According to vdW-DF-C09, beta1-Ni3Si has a compression modulus of 230 GPa.